Calculations on Au2Cu2Mg2ScZr (P-4m2, no. 115) with HSE yield a calculated band gap of 0.0 eV. Calculations on Mo5W3 (P-4m2, no. 115) (fixed Ta3Mo5 cell) with r²SCAN yield a mean nearest-neighbor separation of 2.770 Å and an average nearest-neighbor distance at the 8-coordinate W site of 2.772 Å. Calculations on AgMgRbTe2 (I-4m2, no. 119) (under uniaxial strain of -0.5% in the [001] direction) with HSE yield a calculated minimum direct band gap of 2.382 eV. Calculations on Cl2F4ScTl (C2/m, no. 12) with r²SCAN yield a lowest optical phonon frequency at Γ (imaginary shown as negative) of 72.85 1/cm, a one-third of the trace of the high-frequency dielectric tensor of 3.038 and an orientationally averaged refractive index in the long-wavelength limit of 1.743. Calculations on Al2BGaP4 (R3m, no. 160) (biaxial ε_∥ = +1.2%, (0001) plane) with GGA-PBEsol (remark: without LO-TO splitting) yield a maximum zone-center phonon frequency (no LO-TO splitting) of 718 1/cm. Calculations on Cr2Mn (Cmcm, no. 63) (biaxial ε_∥ = +1.6%, (010) plane) with r²SCAN+rVV10 yield a cell volume per atom of 11 Å3/atom. With HISS, we obtain for Au2MoRu2Ta (Amm2, no. 38) a N(E) within ~0.4 eV of E_F of 0.385 states/eV per atom. Calculations on Ir6Zn3ZrAl2 (Immm) with GGA-PBEsol yield a cell volume per atom of 14 Å3/atom. With GGA-PBEsol, we obtain for Sn5C3 (I-42m) a lowest optical phonon frequency at Γ (imaginary shown as negative) of 76.30 1/cm. With SG4, we obtain for C3Ti5V (P31m, no. 157) a cell volume per atom of 12 Å3/atom. Calculations on Cd2Mg3S6Zn (P1, no. 1) with MACE-MPA-0 (machine-learned potential) yield a lowest optical phonon frequency at Γ (imaginary shown as negative) of 54.08 1/cm. Calculations on AuGaSSe (R3m, no. 160) (fixed InGaSSe cell) with optB88-vdW yield a N(E) within ~0.2 eV of E_F of 0.602 states/eV per atom. Calculations on C2N2NbTa3 (Pmm2, no. 25) with GGA-PBEsol yield a resistivity ρ at 300 K of 50 μΩ-cm. Calculations on Pb4PdPt (P4/mmm, no. 123) with r²SCAN yield a lowest optical phonon frequency at Γ (imaginary shown as negative) of 36.84 1/cm. Calculations on In5AlAs2Sb4 (P3m1) with B3PW91 yield a calculated minimum direct band gap of 0.429 eV. With PET-OMat-S (machine-learned potential), we obtain for FeMn2OsSi8 (I4/mmm, no. 139) a cell volume per atom of 13 Å3/atom.